DFT (PBEsol) run on rutile TiO2/ZrO2 (100) superlattice, period of 1 + 3 cation planes, relaxed to zero stress, P2, referred to the parent rutile axes (remark: not checked against measurements; undoped rutile TiO2 comes out much too soft) finished: mean polar displacement of Ti along a = 0.000 Å, mean polar displacement of Ti along b = 0.000 Å, mean polar displacement of Ti along c = 0.293 Å
DFT (PBEsol) run on anatase-phase TiO2 in which germanium replaces 5 of the titanium atoms in 8 formula units, one quasirandom arrangement, vanishing stress tensor, sp. gr. P2, ideal anatase crystal axes labeled so that a ≤ b (remark: not checked against measurements; includes local shifts around the defects) finished: mean polar displacement of Ti along a = 0.002 Å, mean polar displacement of Ti along b = 0.002 Å, mean polar displacement of Ti along c = 0.000 Å, ionic polarization from formal charges = 0.0 μC/cm²